Relaxed structures from a DFT study of Er on Al's site in Al7BN8 (Cm)

They can include metastable forms and reference structures, such as a clean host or a free molecule. Learned potentials proposed many of the starting structures, and made any amorphous part.

A periodic cell (Al41B6ErN48, charge +2), relaxed in r2SCAN with forces of up to 0.21 eV/Å left:
96
Lattice="9.7657 0 0.0055 4.8829 -9.1373 0.0027 -0.0177 0 -10.5579" pbc="T T T"
Al 14.584 -9.134 -10.47
Al 5.011 -6.117 -10.535
N 12.903 -6.094 -10.528
Al 9.729 -6.025 -10.546
Al 4.844 -3.122 -10.544
N 8.019 -3.056 -10.532
Al 9.892 -3.025 -10.533
N 3.056 -0.005 -10.518
N 7.815 -0.004 -10.184
N 5.477 -7.634 -9.593
Al 7.363 -7.646 -9.623
Al 2.478 -4.591 -9.642
N 5.492 -4.595 -9.628
Al 7.364 -4.555 -9.645
N 10.372 -4.552 -9.628
Al 2.472 -1.495 -9.626
N 10.352 -1.507 -9.597
Al 12.293 -7.465 -9.468
N 10.422 -7.353 -9.485
N 5.54 -1.796 -9.474
Al 7.417 -1.683 -9.481
Al 4.948 -4.592 -7.855
Al 9.83 -4.541 -7.854
N 7.902 -7.74 -7.771
Al 4.97 -7.594 -7.814
Al 9.816 -7.572 -7.781
N 3.033 -4.685 -7.798
N 7.915 -4.45 -7.797
Al 4.925 -1.556 -7.777
Al 9.861 -1.536 -7.814
N 3.019 -1.4 -7.775
N 12.821 -7.429 -7.67
N 7.939 -1.705 -7.68
N 5.7 -9.135 -6.992
B 7.331 -9.131 -6.971
N 10.42 -9.136 -7.021
Al 12.267 -9.132 -6.972
N 5.544 -6.082 -6.965
Al 7.376 -6.079 -6.96
N 10.591 -6.038 -6.968
Al 2.489 -3.054 -6.964
N 5.71 -3.094 -6.969
N 10.421 -3.054 -6.965
B 12.223 -6.05 -6.94
B 7.335 -3.089 -6.948
N 12.753 -6.045 -5.378
N 7.87 -3.09 -5.386
N 2.976 0 -5.4
Al 9.755 -9.133 -5.295
N 12.885 -9.136 -5.251
Al 4.881 -6.085 -5.254
Al 9.869 -6.041 -5.252
Al 9.766 -3.05 -5.253
Al 4.995 -9.134 -5.246
N 8.005 -6.085 -5.237
Al 4.981 -3.093 -5.25
N 3.12 -3.049 -5.24
N 5.492 -7.594 -4.352
Al 7.361 -7.587 -4.373
N 10.369 -7.607 -4.429
Al 12.245 -7.606 -4.446
Al 2.476 -1.549 -4.376
N 5.489 -1.525 -4.432
Al 7.364 -1.528 -4.449
N 10.37 -1.539 -4.351
N 5.49 -4.601 -4.319
Al 7.365 -4.614 -4.329
Al 2.482 -4.522 -4.333
N 10.373 -4.533 -4.319
Al 9.788 -7.541 -2.681
Al 4.904 -1.595 -2.682
N 12.808 -7.759 -2.598
Al 4.967 -7.629 -2.581
Al 4.946 -4.562 -2.553
Al 9.828 -4.576 -2.553
Al 9.851 -1.507 -2.577
N 7.926 -1.383 -2.6
N 7.896 -7.497 -2.521
N 7.912 -4.689 -2.494
N 3.029 -4.451 -2.494
N 3.015 -1.642 -2.526
B 7.272 -0.003 -2.317
N 10.687 -9.135 -2.151
N 5.699 -6.096 -1.73
B 7.328 -6.091 -1.706
N 10.414 -6.119 -1.706
Al 12.256 -6.118 -1.689
B 2.443 -3.063 -1.709
N 5.533 -3.016 -1.703
Al 7.376 -3.026 -1.694
N 10.584 -3.042 -1.728
N 0.597 0.001 -1.666
Al 2.455 -0.003 -1.684
N 7.858 -6.101 -0.119
N 2.976 -3.046 -0.121
Er 5.295 -0.01 -0.047

A periodic cell (Al41B6ErN48, charge -2), relaxed in r2SCAN with forces of up to 0.27 eV/Å left:
96
Lattice="9.7657 0 0.0055 4.8829 -9.1373 0.0027 -0.0177 0 -10.5579" pbc="T T T"
Al 14.577 -9.131 -10.497
Al 4.979 -6.099 -10.534
N 12.875 -6.096 -10.525
Al 9.735 -6.031 -10.543
Al 4.852 -3.094 -10.546
N 7.993 -3.03 -10.529
Al 9.862 -3.028 -10.532
N 12.725 -9.131 -10.209
Al 7.356 -7.638 -9.7
Al 2.473 -1.49 -9.7
N 5.478 -7.617 -9.629
Al 2.471 -4.598 -9.63
N 5.478 -4.583 -9.628
Al 7.352 -4.528 -9.629
N 10.363 -4.542 -9.625
N 10.361 -1.508 -9.626
Al 12.286 -7.505 -9.486
N 10.426 -7.355 -9.493
N 5.544 -1.768 -9.498
Al 7.403 -1.62 -9.49
N 7.901 -7.719 -7.858
Al 4.953 -7.585 -7.85
Al 4.951 -4.582 -7.851
N 3.022 -1.408 -7.86
Al 9.813 -7.582 -7.799
N 3.035 -4.675 -7.786
N 7.919 -4.452 -7.786
Al 9.835 -4.543 -7.848
Al 4.933 -1.542 -7.803
Al 9.837 -1.539 -7.847
N 12.811 -7.416 -7.684
N 7.928 -1.712 -7.689
N 5.666 -9.13 -7.055
B 7.328 -9.132 -7.079
N 10.412 -9.13 -6.991
Al 12.257 -9.133 -6.983
N 5.546 -6.083 -6.978
Al 7.381 -6.109 -6.97
N 10.585 -6.039 -6.973
N 5.703 -3.085 -6.976
Al 2.498 -3.017 -6.972
N 10.429 -3.04 -6.975
B 12.237 -6.057 -6.946
B 7.354 -3.07 -6.95
N 7.824 -9.131 -5.614
N 12.772 -6.033 -5.38
N 7.889 -3.093 -5.384
Al 5.03 -9.131 -5.274
N 12.906 -9.133 -5.265
Al 4.907 -6.093 -5.256
Al 9.866 -6.044 -5.258
Al 4.984 -3.081 -5.26
Al 9.79 -3.033 -5.253
Al 9.692 -9.13 -5.238
N 8 -6.119 -5.23
N 3.117 -3.005 -5.233
Al 7.374 -1.527 -4.45
N 5.524 -7.599 -4.365
N 10.398 -7.58 -4.444
Al 12.256 -7.601 -4.449
N 5.515 -1.544 -4.446
N 10.406 -1.526 -4.365
Al 7.435 -7.708 -4.315
N 5.488 -4.596 -4.327
Al 7.37 -4.622 -4.336
Al 2.488 -4.503 -4.337
N 10.373 -4.53 -4.323
Al 2.552 -1.417 -4.318
Al 9.694 -7.649 -2.719
Al 4.812 -1.478 -2.721
N 12.849 -7.751 -2.619
Al 5.015 -7.612 -2.586
Al 9.806 -4.603 -2.553
Al 4.925 -4.522 -2.556
Al 9.9 -1.514 -2.585
N 7.969 -1.376 -2.618
N 7.895 -4.607 -2.5
N 3.015 -4.519 -2.501
N 7.828 -7.269 -2.433
N 2.945 -1.858 -2.437
B 12.195 -9.132 -2.304
N 10.76 -9.132 -2.134
Al 7.427 -9.132 -1.866
N 5.52 -9.132 -1.692
N 10.388 -6.169 -1.726
Al 12.239 -6.163 -1.699
N 5.662 -6.036 -1.718
B 7.316 -6.006 -1.688
B 2.434 -3.123 -1.691
N 10.547 -3.089 -1.714
N 5.505 -2.956 -1.728
Al 7.355 -2.964 -1.703
Er 10.164 -9.13 -0.07
N 7.86 -6.038 -0.095
N 2.978 -3.088 -0.098
N 7.945 -9.133 -0.048

A periodic cell (Al41B6ErN48, charge -1, atomic moments summing to 0.4 μB), relaxed in r2SCAN with forces of up to 0.36 eV/Å left:
96
Lattice="9.7657 0 0.0055 4.8829 -9.1373 0.0027 -0.0177 0 -10.5579" pbc="T T T"
Al 4.989 -6.117 -10.538
N 12.884 -6.103 -10.537
Al 9.737 -6.038 -10.544
Al 4.854 -3.107 -10.548
N 8.004 -3.046 -10.539
Al 9.874 -3.03 -10.534
Al 9.676 -0.005 -10.485
N 7.823 -0.005 -10.22
Al 7.355 -7.648 -9.671
Al 2.475 -1.5 -9.673
N 5.478 -7.633 -9.622
Al 2.477 -4.604 -9.645
N 5.485 -4.598 -9.641
Al 7.358 -4.544 -9.642
N 10.37 -4.549 -9.637
N 10.362 -1.513 -9.618
Al 12.288 -7.508 -9.489
N 10.425 -7.359 -9.493
N 5.543 -1.787 -9.497
Al 7.405 -1.64 -9.493
Al 4.953 -4.592 -7.863
Al 9.838 -4.554 -7.859
N 7.903 -7.736 -7.827
Al 4.954 -7.595 -7.844
Al 9.816 -7.588 -7.799
N 3.037 -4.685 -7.8
N 7.922 -4.464 -7.799
Al 4.936 -1.56 -7.803
Al 9.838 -1.551 -7.84
N 3.023 -1.411 -7.829
N 12.812 -7.428 -7.687
N 7.93 -1.722 -7.692
N 5.545 -6.09 -6.982
Al 7.378 -6.105 -6.979
B 12.233 -6.071 -6.954
N 10.588 -6.048 -6.977
N 5.706 -3.099 -6.98
B 7.351 -3.079 -6.957
N 10.429 -3.056 -6.978
Al 2.496 -3.043 -6.982
N 0.796 -0.003 -7.041
B 2.442 -0.005 -7.048
N 5.531 -0.005 -7.006
Al 7.376 -0.007 -6.996
N 2.951 -0.006 -5.529
N 12.767 -6.047 -5.384
N 7.884 -3.102 -5.387
Al 4.897 -6.1 -5.266
Al 9.868 -6.05 -5.266
Al 4.985 -3.098 -5.269
Al 9.78 -3.048 -5.262
Al 0.13 -0.005 -5.277
Al 4.835 -0.005 -5.267
N 8.014 -0.006 -5.271
N 8 -6.112 -5.242
N 3.116 -3.036 -5.245
Al 12.25 -7.612 -4.459
N 5.503 -1.553 -4.45
Al 7.367 -1.538 -4.462
Al 7.404 -7.654 -4.356
N 5.512 -7.608 -4.367
N 10.386 -7.595 -4.449
Al 2.519 -1.494 -4.358
N 10.393 -1.539 -4.364
N 5.488 -4.609 -4.331
Al 7.367 -4.626 -4.344
Al 2.485 -4.523 -4.345
N 10.371 -4.54 -4.327
Al 9.742 -7.619 -2.714
Al 4.859 -1.532 -2.714
N 12.828 -7.762 -2.622
Al 4.988 -7.63 -2.591
Al 9.816 -4.602 -2.559
Al 4.933 -4.548 -2.563
Al 9.873 -1.518 -2.587
N 7.947 -1.389 -2.623
N 7.857 -7.379 -2.478
N 7.901 -4.653 -2.505
N 3.019 -4.498 -2.506
N 2.972 -1.771 -2.482
B 7.285 -0.008 -2.308
N 5.839 -0.007 -2.148
Al 2.496 -0.006 -1.775
N 10.396 -6.161 -1.726
Al 12.244 -6.153 -1.701
N 5.676 -6.073 -1.731
B 7.32 -6.055 -1.702
B 2.437 -3.096 -1.703
N 10.559 -3.075 -1.727
N 5.515 -2.99 -1.73
Al 7.362 -2.997 -1.703
N 0.615 -0.005 -1.685
N 7.862 -6.07 -0.115
N 2.979 -3.078 -0.12
Er 5.291 -0.011 -0.067
N 3.062 -0.005 -0.016

A periodic cell (Al41B6ErN48, charge +1, atomic moments summing to 0.7 μB), relaxed in r2SCAN with forces of up to 0.28 eV/Å left:
96
Lattice="9.7657 0 0.0055 4.8829 -9.1373 0.0027 -0.0177 0 -10.5579" pbc="T T T"
Al 4.859 -3.119 -10.55
Al 4.999 -6.121 -10.539
Al 9.742 -6.031 -10.548
Al 9.881 -3.026 -10.537
Al 0.016 -0.004 -10.478
N 2.997 -0.007 -10.528
N 7.889 -0.005 -10.144
Al 2.479 -4.587 -9.661
Al 7.363 -4.563 -9.658
N 5.484 -7.626 -9.602
Al 7.355 -7.638 -9.624
N 5.491 -4.601 -9.645
N 10.374 -4.547 -9.645
Al 2.47 -1.511 -9.625
N 10.365 -1.519 -9.6
N 10.417 -7.383 -9.517
Al 12.264 -7.446 -9.48
N 5.534 -1.767 -9.519
Al 7.382 -1.703 -9.485
Al 4.954 -4.601 -7.867
Al 9.838 -4.548 -7.866
N 7.912 -7.744 -7.786
Al 4.965 -7.6 -7.826
Al 9.822 -7.584 -7.804
N 3.036 -4.689 -7.818
N 7.919 -4.46 -7.814
Al 4.941 -1.565 -7.805
Al 9.846 -1.548 -7.824
N 3.031 -1.406 -7.789
N 12.82 -7.442 -7.698
N 7.936 -1.703 -7.704
N 5.545 -6.09 -6.977
Al 7.376 -6.091 -6.979
B 12.22 -6.06 -6.962
N 10.588 -6.05 -6.986
Al 2.492 -3.059 -6.982
N 5.707 -3.098 -6.989
B 7.335 -3.093 -6.964
N 10.426 -3.057 -6.975
N 0.816 -0.005 -7.012
B 2.448 -0.005 -6.996
N 5.541 -0.005 -7.033
Al 7.38 -0.005 -7.003
N 12.754 -6.052 -5.392
N 7.87 -3.098 -5.396
N 2.975 -0.007 -5.411
Al 4.883 -6.09 -5.27
N 8.002 -6.093 -5.25
Al 9.869 -6.051 -5.27
N 3.119 -3.056 -5.254
Al 4.985 -3.097 -5.273
Al 9.766 -3.058 -5.268
Al 0.115 -0.005 -5.267
Al 4.869 -0.006 -5.319
N 8.001 -0.006 -5.276
Al 12.239 -7.612 -4.473
Al 7.357 -1.537 -4.476
N 5.49 -7.601 -4.366
Al 7.363 -7.595 -4.389
N 10.366 -7.614 -4.442
Al 2.481 -4.529 -4.351
Al 2.48 -1.555 -4.391
N 5.484 -1.534 -4.447
N 10.372 -1.547 -4.363
N 5.488 -4.606 -4.333
Al 7.364 -4.62 -4.348
N 10.371 -4.541 -4.331
Al 9.8 -7.553 -2.693
Al 4.917 -1.596 -2.698
N 12.803 -7.769 -2.617
Al 4.963 -7.637 -2.597
Al 4.946 -4.569 -2.567
Al 9.829 -4.579 -2.566
Al 9.846 -1.511 -2.594
N 7.921 -1.379 -2.619
N 7.903 -7.507 -2.534
N 7.911 -4.691 -2.508
N 3.028 -4.459 -2.51
N 3.021 -1.642 -2.537
B 7.256 -0.006 -2.354
N 5.813 -0.005 -2.138
N 5.696 -6.106 -1.739
B 7.329 -6.091 -1.713
N 10.412 -6.121 -1.719
Al 12.251 -6.121 -1.709
B 2.445 -3.06 -1.715
N 5.53 -3.026 -1.721
Al 7.369 -3.03 -1.712
N 10.579 -3.04 -1.736
N 0.592 -0.005 -1.685
Al 2.446 -0.006 -1.707
N 7.867 -6.103 -0.133
N 2.983 -3.047 -0.136
Er 5.183 0.001 -0.065
N 12.91 -6.094 0.007
N 8.026 -3.055 0.005

A periodic cell (Al41B6ErN48, charge -2), relaxed in r2SCAN with forces of up to 0.39 eV/Å left:
96
Lattice="9.7657 0 0.0055 4.8829 -9.1373 0.0027 -0.0177 0 -10.5579" pbc="T T T"
Al 4.93 -6.095 -10.544
Al 9.709 -6.051 -10.548
N 8.024 -3.059 -10.54
N 10.312 -7.626 -9.658
N 5.515 -4.584 -9.656
N 10.394 -4.564 -9.661
Al 2.513 -1.581 -9.681
N 10.389 -1.493 -9.657
N 5.276 -7.656 -9.638
Al 12.228 -7.6 -9.644
Al 2.484 -4.616 -9.646
Al 7.45 -4.629 -9.599
N 5.522 -1.588 -9.641
Al 7.385 -1.578 -9.64
Er 7.466 -7.616 -9.529
Al 4.995 -4.566 -7.87
Al 9.72 -4.626 -7.913
N 3.04 -1.515 -7.857
Al 4.926 -1.503 -7.876
Al 9.847 -1.545 -7.865
Al 4.898 -7.6 -7.833
Al 9.78 -7.559 -7.825
N 12.762 -7.473 -7.786
N 3.061 -4.73 -7.814
N 7.934 -1.545 -7.827
N 7.848 -4.201 -7.721
N 7.943 -7.908 -7.44
Al 7.481 -6.038 -7.117
N 10.408 -9.127 -7.001
Al 12.238 -9.11 -6.981
N 5.583 -6.093 -7.029
N 10.625 -6.076 -6.997
B 12.225 -6.089 -7.004
Al 2.484 -3.1 -7.017
N 10.406 -3.087 -7.033
N 5.674 -2.997 -7.019
B 7.334 -2.943 -6.993
N 0.803 -0.013 -6.989
B 7.302 -9.118 -6.84
N 7.852 -2.947 -5.458
N 12.787 -6.105 -5.406
Al 4.918 -6.091 -5.314
Al 9.89 -6.069 -5.268
N 8.018 -6.042 -5.286
N 3.13 -3.063 -5.285
Al 9.748 -3.063 -5.311
Al 4.999 -3.029 -5.279
N 2.955 -0.067 -5.294
Al 0.1 -0.014 -5.254
Al 4.859 -0.003 -5.289
N 12.881 -9.117 -5.249
Al 7.394 -4.5 -4.462
N 5.495 -7.595 -4.378
Al 7.372 -7.56 -4.418
N 10.351 -7.629 -4.363
Al 12.24 -7.628 -4.38
Al 2.535 -4.561 -4.397
N 5.505 -4.585 -4.394
N 10.448 -4.542 -4.401
Al 2.463 -1.617 -4.361
N 10.348 -1.569 -4.357
N 5.494 -1.494 -4.362
Al 7.375 -1.477 -4.357
N 8.062 -4.267 -2.809
Al 4.912 -7.665 -2.62
Al 9.817 -7.586 -2.581
N 7.872 -7.545 -2.55
Al 5.009 -4.569 -2.607
Al 9.845 -4.521 -2.639
N 3.047 -1.724 -2.563
Al 4.956 -1.552 -2.593
Al 9.814 -1.544 -2.582
N 12.783 -7.719 -2.541
N 3.08 -4.473 -2.548
N 7.906 -1.309 -2.506
N 10.586 -9.13 -1.779
B 12.212 -9.133 -1.754
N 5.682 -6.163 -1.766
Al 2.498 -0.106 -1.755
B 7.219 -6.403 -1.666
N 10.402 -6.062 -1.744
Al 12.239 -6.081 -1.724
B 2.49 -3.076 -1.729
N 5.565 -3.054 -1.726
Al 7.414 -2.995 -1.726
N 10.642 -3.042 -1.742
N 0.653 -0.018 -1.736
N 7.874 -5.969 -0.451
N 3.026 -3.116 -0.148
N 3.242 -0.211 -0.114
N 7.825 -0.013 -0.144
N 12.849 -6.103 0.004
Al 4.924 -3.08 -0.005
Al 9.911 -3.046 0.001
Al 5.074 -0.065 -0.019
Al 9.716 -0.024 -0.017

A periodic cell (Al41B6ErN48, charge -2), relaxed in r2SCAN with forces of up to 0.27 eV/Å left:
96
Lattice="9.7657 0 0.0055 4.8829 -9.1373 0.0027 -0.0177 0 -10.5579" pbc="T T T"
Al 4.912 -6.065 -10.529
N 12.809 -6.121 -10.515
Al 4.876 -3.029 -10.532
Al 9.87 -3.024 -10.513
N 8.002 -2.945 -10.505
Al 9.63 -0.009 -10.499
N 5.284 -7.608 -9.636
Er 7.443 -7.638 -9.575
N 10.283 -7.585 -9.613
Al 2.467 -4.618 -9.621
N 10.36 -4.568 -9.612
N 5.472 -4.542 -9.623
Al 7.362 -4.452 -9.64
Al 2.503 -1.557 -9.64
N 5.525 -1.558 -9.61
N 10.398 -1.496 -9.632
Al 12.302 -7.704 -9.55
Al 7.429 -1.403 -9.532
Al 9.735 -1.456 -7.869
Al 4.784 -7.672 -7.848
Al 9.917 -7.616 -7.764
N 3.012 -4.621 -7.788
Al 4.923 -4.608 -7.839
N 7.893 -4.555 -7.799
Al 9.796 -4.529 -7.838
Al 4.986 -1.528 -7.839
N 3.063 -1.386 -7.785
N 12.679 -7.271 -7.671
N 7.853 -1.882 -7.682
N 8.03 -7.774 -7.48
Al 7.46 -0.019 -7.161
N 5.749 -9.123 -6.977
N 5.507 -6.141 -6.991
N 10.548 -6.015 -6.961
N 5.667 -3.101 -6.981
Al 2.468 -3 -6.982
N 10.391 -2.999 -6.994
N 5.593 -0.03 -6.977
B 7.372 -9.113 -6.894
Al 7.356 -6.127 -6.889
B 12.182 -6.005 -6.948
B 7.302 -3.107 -6.943
N 7.84 -3.09 -5.36
Al 5.004 -9.13 -5.255
N 12.901 -9.133 -5.318
Al 4.859 -6.097 -5.265
N 12.732 -6.04 -5.349
Al 9.736 -3.036 -5.278
N 2.991 -0.036 -5.301
Al 4.892 -0.01 -5.28
N 7.984 -6.075 -5.165
Al 9.855 -6.068 -5.226
Al 4.973 -3.057 -5.249
N 3.101 -3.047 -5.246
N 10.368 -7.631 -4.372
Al 12.254 -7.639 -4.422
N 5.489 -1.514 -4.362
Al 7.37 -1.488 -4.423
N 5.492 -7.59 -4.335
Al 7.371 -7.596 -4.322
N 5.461 -4.594 -4.333
Al 7.336 -4.584 -4.325
Al 2.471 -4.527 -4.341
N 10.359 -4.521 -4.335
Al 2.467 -1.577 -4.348
N 10.358 -1.544 -4.342
N 12.8 -7.714 -2.587
Al 4.95 -7.618 -2.559
Al 9.818 -7.602 -2.593
Al 9.815 -4.559 -2.567
Al 4.933 -4.541 -2.558
Al 4.936 -1.535 -2.59
Al 9.819 -1.499 -2.566
N 7.913 -1.394 -2.589
N 7.915 -7.51 -2.498
N 7.897 -4.634 -2.522
N 3.023 -4.444 -2.503
N 3.018 -1.699 -2.538
N 10.569 -9.131 -1.798
B 12.207 -9.13 -1.803
N 5.527 -9.133 -1.676
N 5.688 -6.061 -1.715
N 10.418 -6.087 -1.74
Al 12.254 -6.114 -1.703
B 7.338 -5.97 -1.696
B 2.454 -3.066 -1.707
N 5.535 -3.029 -1.702
Al 7.378 -2.979 -1.677
N 10.574 -3.04 -1.718
Al 2.493 -0.049 -1.722
N 12.665 -9.126 -0.32
N 7.925 -5.875 -0.238
N 2.992 -3.099 -0.118
N 3.243 -0.204 -0.082
Al 9.807 -6.044 -0.01
Al 5.098 -0.04 -0.004

A periodic cell (Al41B6ErN48), relaxed in r2SCAN with forces of up to 0.30 eV/Å left:
96
Lattice="9.7657 0 0.0055 4.8829 -9.1373 0.0027 -0.0177 0 -10.5579" pbc="T T T"
Al 5.038 -0.019 -10.552
N 12.857 -6.085 -10.547
N 8.023 -3.004 -10.525
Al 9.903 -3.034 -10.535
Al 7.396 -4.561 -9.757
Al 2.531 -4.587 -9.652
N 10.458 -4.56 -9.676
Al 2.483 -1.529 -9.658
N 5.317 -7.623 -9.627
N 10.284 -7.562 -9.618
Al 12.23 -7.562 -9.633
Er 7.494 -7.518 -9.569
N 5.502 -4.538 -9.648
N 5.499 -1.552 -9.611
Al 7.358 -1.551 -9.625
N 10.356 -1.48 -9.623
N 8.097 -5.117 -8.181
Al 9.85 -4.677 -7.934
Al 5.015 -4.585 -7.855
Al 4.907 -1.488 -7.862
Al 4.907 -7.614 -7.832
Al 9.852 -7.626 -7.772
N 12.773 -7.484 -7.777
N 3.084 -4.704 -7.796
Al 9.845 -1.552 -7.839
N 3.013 -1.455 -7.79
N 7.89 -1.631 -7.735
N 7.991 -7.906 -7.477
N 5.556 -6.11 -6.981
N 10.65 -6.105 -6.984
B 12.234 -6.098 -6.966
Al 2.468 -3.095 -6.996
N 10.372 -3.116 -7.034
N 5.734 -2.988 -6.982
N 0.802 -0.022 -6.992
N 5.554 -0.029 -6.961
Al 12.258 -9.082 -6.936
Al 7.404 -6.217 -6.94
B 2.476 -0.047 -6.901
B 7.197 -2.631 -6.779
N 12.764 -6.093 -5.376
N 7.833 -2.967 -5.428
Al 4.886 -6.094 -5.268
Al 9.896 -6.082 -5.254
N 3.107 -3.057 -5.269
Al 9.756 -3.048 -5.305
N 2.965 -0.065 -5.302
Al 4.859 -0.007 -5.251
N 12.9 -9.118 -5.223
N 8.02 -6.065 -5.227
Al 4.965 -3.033 -5.229
Al 0.128 0 -5.24
N 5.504 -7.588 -4.353
Al 7.384 -7.588 -4.357
N 10.379 -7.636 -4.362
N 5.482 -4.577 -4.373
Al 7.35 -4.563 -4.411
Al 2.493 -4.545 -4.369
N 10.38 -4.527 -4.378
N 10.349 -1.565 -4.354
Al 12.258 -7.628 -4.343
Al 2.464 -1.595 -4.341
N 5.497 -1.501 -4.335
Al 7.369 -1.437 -4.305
Al 4.966 -7.614 -2.576
Al 9.835 -7.593 -2.586
N 7.922 -4.601 -2.627
Al 9.832 -4.555 -2.607
Al 4.961 -4.54 -2.585
Al 4.941 -1.528 -2.564
Al 9.841 -1.507 -2.567
N 12.814 -7.736 -2.51
N 7.925 -7.493 -2.546
N 3.049 -4.435 -2.535
N 3.028 -1.683 -2.535
N 7.929 -1.368 -2.496
N 5.702 -6.068 -1.758
N 10.45 -6.074 -1.771
B 7.372 -6.03 -1.801
N 5.544 -9.13 -1.706
N 10.599 -9.124 -1.748
B 12.218 -9.124 -1.714
Al 12.276 -6.078 -1.72
B 2.466 -3.047 -1.726
N 5.554 -3.032 -1.71
Al 7.396 -3.022 -1.705
N 10.594 -3.037 -1.738
Al 2.507 -0.021 -1.733
N 7.953 -5.887 -0.401
N 12.706 -9.13 -0.099
Al 9.81 -6.009 -0.053
N 3.008 -3.061 -0.134
N 3.215 -0.15 -0.065
Al 14.61 -9.13 0.009
Al 4.97 -6.074 -0.001
Al 4.894 -3.034 0.002
